Calculated properties

With SevenNet-l3i5+D3(BJ) (machine-learned potential), we obtain for BiSbSe₂Te (#166) a Voigt–Reuss–Hill shear modulus of 15.71 GPa, an aggregate Young's modulus Y (VRH) of 40.54 GPa, a c11 of 65.39 GPa, a c12 of 27.49 GPa, a c13 of 23.40 GPa and a c33 of 32.23 GPa.
With PBEsol, we obtain for Al₂InGaO₆ (#146) a Voigt–Reuss–Hill shear modulus of 108.9 GPa, an aggregate Young's modulus Y (VRH) of 277.7 GPa, a frequency of the highest optical mode at Γ in the computed cell of 689.8 cm-1, an enthalpy of mixing ΔH_mix from the R3c end members AlInO₃ and AlGaO₃ of 15.97 meV/atom, a VRH Poisson's ratio of 0.275 and a longitudinal acoustic velocity (polycrystalline average) of 7.834 km s⁻¹.
Calculations on LaSnPb2 (P4/mmm) with PBE+D3(BJ) yield a Voigt–Reuss–Hill shear modulus of 27.28 GPa, an aggregate Young's modulus Y (VRH) of 70.38 GPa, a VRH Poisson's ratio of 0.290, a longitudinal acoustic velocity (polycrystalline average) of 3.067 km s⁻¹, a polycrystalline shear wave velocity of 1.669 km s⁻¹ and a Debye temperature from elastic constants of 181.5 K.
With PBEsol, we obtain for SnSi₅ (#44) a Voigt–Reuss–Hill shear modulus of 51.91 GPa, an aggregate Young's modulus Y (VRH) of 128.5 GPa, a VRH Poisson's ratio of 0.238, an empirical Vickers hardness estimate of 7.838 GPa and a longitudinal acoustic velocity (polycrystalline average) of 6.823 km s⁻¹.
With SevenNet-l3i5 (machine-learned potential), we obtain for Fe5Co4Ni (P4/mmm) (remark: doubtful: it relaxed to a cell whose proportions differ from the given one's by over 8%) a Voigt–Reuss–Hill shear modulus of 63.48 GPa, an aggregate Young's modulus Y (VRH) of 165.0 GPa, a c11 of 170.8 GPa, a c12 of 91.36 GPa, a c13 of 157.6 GPa and a c33 of 243.3 GPa.
With MACE-MPA-0 (machine-learned potential), we obtain for Ge₅SiN₈ (#82) a Voigt–Reuss–Hill shear modulus of 95.35 GPa, an aggregate Young's modulus Y (VRH) of 244.6 GPa, a c11 of 268.6 GPa, a c12 of 149.9 GPa, a c13 of 145.7 GPa and a c33 of 267.3 GPa.
With SevenNet-l3i5 (machine-learned potential), we obtain for HgZnSeS (#160) a Voigt–Reuss–Hill shear modulus of 15.91 GPa, an aggregate Young's modulus Y (VRH) of 43.05 GPa, a c11 of 68.55 GPa, a c12 of 35.35 GPa, a c13 of 34.70 GPa and a c33 of 96.39 GPa.
Calculations on AgTiGe (#189) with PET-OMat-S (machine-learned potential) yield a Voigt–Reuss–Hill shear modulus of 41.22 GPa, an aggregate Young's modulus Y (VRH) of 109.9 GPa, a c11 of 158.5 GPa, a c12 of 83.38 GPa, a c13 of 95.37 GPa and a c33 of 129.0 GPa.
Calculations on In₄GaAs₅ (#44) with SevenNet-0 (machine-learned potential) yield a Voigt–Reuss–Hill shear modulus of 18.50 GPa, an aggregate Young's modulus Y (VRH) of 48.60 GPa, a VRH Poisson's ratio of 0.313, an empirical Vickers hardness estimate of 2.794 GPa, a longitudinal acoustic velocity (polycrystalline average) of 3.591 km s⁻¹ and a polycrystalline shear wave velocity of 1.872 km s⁻¹.
With EAM (force field), we obtain for Fe₃Ni₂ (#12) a Voigt–Reuss–Hill shear modulus of 86.59 GPa and an aggregate Young's modulus Y (VRH) of 228.7 GPa. As measured, Fe0.60Ni0.40 (alloy, Fm-3m) has a shear modulus of 72 GPa (paramagnetic-state modulus).
With PET-MAD-S 1.6 (machine-learned potential), we obtain for MoSi4C5 (P3m1) a Voigt–Reuss–Hill shear modulus of 124.8 GPa, an aggregate Young's modulus Y (VRH) of 311.6 GPa, a c11 of 398.4 GPa, a c12 of 108.5 GPa, a c13 of 94.45 GPa and a c33 of 464.8 GPa.
Calculations on ScIn₂GaO₆ (#187) with PBE yield a Voigt–Reuss–Hill shear modulus of 63.93 GPa, an aggregate Young's modulus Y (VRH) of 169.0 GPa, a c11 of 247.2 GPa, a c12 of 144.2 GPa and a c13 of 101.1 GPa.